First-principles data

SiY<sub>2</sub> (Pnma)
functional: DFT-r2SCAN
atomic volume: 26 Å³/atom

Al<sub>2</sub>MoTi<sub>3</sub> (P4/mmm)
functional: DFT-r2SCAN
atomic volume: 16 Å³/atom

RbLi3TiS4 (P21/m)
functional: HSEsol
atomic volume: 24 Å³/atom

HfNi<sub>3</sub>O<sub>5</sub> (P2<sub>1</sub>/c)
functional: r2SCAN+U
atomic volume: 10 Å³/atom

GeInNi (P2<sub>1</sub>/m)
functional: DFT-r2SCAN
atomic volume: 18 Å³/atom

OSnZn (I4/mmm)
functional: r2SCAN+rVV10
atomic volume: 16 Å³/atom

AlGe<sub>2</sub>N<sub>3</sub> (Pca2<sub>1</sub>)
functional: DFT-r2SCAN
atomic volume: 13 Å³/atom

NY<sub>3</sub> (P-3m1)
functional: DFT-r2SCAN
atomic volume: 24 Å³/atom